DFT results

We ran r2SCAN on Co3 V1 (space group P6_3/mmc) and found that its average QTAIM charge of V is 1.10 e and its average QTAIM charge of Co is -0.37 e.

When Au2 Ba1 P4 (space group Fddd) is calculated with r2SCAN, the average QTAIM charge of Ba is 1.49 e, the average QTAIM charge of Au is -0.35 e and the average QTAIM charge of P is -0.20 e.

When Rb3DySc2Te6 (space group C2/m) is calculated with r2SCAN+rVV10, the average QTAIM charge of Rb is 0.77 e, the average QTAIM charge of Dy is 1.79 e, the average QTAIM charge of Sc is 1.73 e and the average QTAIM charge of Te is -1.26 e.

We ran r2SCAN+rVV10 on Be2 Br6 Hg1 Rb2 (space group P-1) and found that its average QTAIM charge of Rb is 0.86 e, its average QTAIM charge of Hg is -0.01 e, its average QTAIM charge of Be is 1.69 e and its average QTAIM charge of Br is -0.85 e.

When SrCuCr2O8 (space group P-1) is calculated with r2SCAN+U, the average QTAIM charge of Sr is 1.71 e, the average QTAIM charge of Cu is 1.36 e, the average QTAIM charge of Cr is 2.17 e and the average QTAIM charge of O is -0.93 e.

We ran r2SCAN on Ca2 Ge4 Y1 Zn4 (space group Immm) and found that its average QTAIM charge of Ca is 1.40 e, its average QTAIM charge of Y is 1.66 e, its average QTAIM charge of Zn is -0.10 e and its average QTAIM charge of Ge is -1.01 e.

When Fe1 Hf1 Ru1 Ti1 (space group P4mm) is calculated with r2SCAN, the average QTAIM charge of Hf is 1.38 e, the average QTAIM charge of Ti is 1.36 e, the average QTAIM charge of Fe is -1.18 e and the average QTAIM charge of Ru is -1.55 e.

When Ag1 Al2 Sc1 (space group P4/mmm) is calculated with r2SCAN, the average QTAIM charge of Sc is 1.41 e, the average QTAIM charge of Ag is -1.26 e and the average QTAIM charge of Al is -0.08 e.

When Ag3 Cl6 Li1 Na2 (space group C2/m) is calculated with r2SCAN, the average QTAIM charge of Na is 0.88 e, the average QTAIM charge of Li is 0.92 e, the average QTAIM charge of Ag is 0.62 e and the average QTAIM charge of Cl is -0.76 e.

When Sr2Ni4BiSb3 (space group P-4m2) is calculated with r2SCAN, the average QTAIM charge of Sr is 1.39 e, the average QTAIM charge of Ni is -0.34 e, the average QTAIM charge of Bi is -0.09 e and the average QTAIM charge of Sb is -0.45 e.

When Al1 F6 Fr1 Ni1 (space group Imma) is calculated with r2SCAN+U, the average QTAIM charge of Fr is 0.96 e, the average QTAIM charge of Ni is 1.52 e, the average QTAIM charge of Al is 2.64 e and the average QTAIM charge of F is -0.85 e.

When Ag1 Cl6 K2 Yb1 (space group R-3m) is calculated with r2SCAN+rVV10, the average QTAIM charge of K is 0.91 e, the average QTAIM charge of Ag is 0.70 e, the average QTAIM charge of Yb is 1.98 e and the average QTAIM charge of Cl is -0.75 e.

When B2 C6 Ca1 (space group Fmm2) is calculated with r2SCAN, the average QTAIM charge of Ca is 1.54 e, the average QTAIM charge of B is 1.99 e and the average QTAIM charge of C is -0.92 e.

We ran r2SCAN+rVV10 on Cs2SiBr6 (space group Fm-3m) and found that its average QTAIM charge of Cs is 0.85 e, its average QTAIM charge of Si is 2.33 e and its average QTAIM charge of Br is -0.67 e.

When Al2 Ni1 Sc3 (space group P4/mmm) is calculated with r2SCAN, the average QTAIM charge of Sc is 1.37 e, the average QTAIM charge of Ni is -1.66 e and the average QTAIM charge of Al is -1.23 e.

We ran r2SCAN+rVV10 on In3 Te1 (space group P4/mmm) and found that its average QTAIM charge of In is 0.25 e and its average QTAIM charge of Te is -0.76 e.